Calculated properties

Task: estimate the GGA-PBEsol result for ScZrSnC in P63mc.
Answer: C$_{33}$ 220.6 GPa, C$_{44}$ 75.43 GPa, Poisson's ratio (Hill) 0.220, longitudinal sound velocity v$_l$ (polycrystalline) 6.021 km/s, shear sound speed (polycrystalline) 3.609 km/s and Θ$_D$ (elastic) 456.6 K

Q: What does r²SCAN give for Pt substituting for Au (14-fold site) in Mg4Au3Cu in R-3m (1 in 12)?
A: The density of electronic states g(E) within roughly 0.4 eV on either side of the Fermi level is 0.265 states/eV per atom.

Q: What does HSE give for a (110) slab of Ca$_2$LaCu in P4mm (5.1 Å slab) (remark: doubtful: it includes the strain energy of another functional's geometry)?
A: The surface energy is 0.5 J m⁻².

Q: What does PET-OMat-S (machine-learned potential) give for Mg$_3$La$_2$YAg$_3$ in Amm2?
A: The G$_H$ is 13.17 GPa, the aggregate Young's modulus Y (VRH) is 36.18 GPa, the maximum zone-centre vibrational frequency of the computational cell is 228.8 cm-1, the ΔE$_{mix}$ vs. P$\bar{6}$2m MgLaAg and P$\bar{6}$2m MgYAg is 5.067 meV atom⁻¹, the Poisson's ratio (Hill) is 0.373 and the longitudinal sound velocity v$_l$ (polycrystalline) is 3.438 km/s.

Q: What does HSE06+D3(BJ) give for YInSe$_3$ in P3m1?
A: The theoretical VBM–CBM gap is 1.5 eV.

Task: estimate the HSE result for Ga-site Ge in Ga$_2$Al in P4/mmm (1 out of 36).
Answer: density of electronic states g(E) within roughly 0.4 eV on either side of the Fermi level 0.347 states/eV per atom

Q: What does r2SCAN+D3(BJ) give for a 2D form of AgS$_2$ in Fmmm (3 monolayers)?
A: The mean NN distance is 2.201 Å, the geometric thickness (center to center of the outermost atoms) is 16.28 Å and the average layer-to-layer distance is 6.419 Å.

Q: What does DD-PBE0 give for a neutral interstitial O atom in InGaSSe in C2/m (24 atoms/cell)?
A: The theoretical largest energy gap near the Fermi level is 1.875 eV and the theoretical electronic gap between occupied and empty levels is 1.875 eV.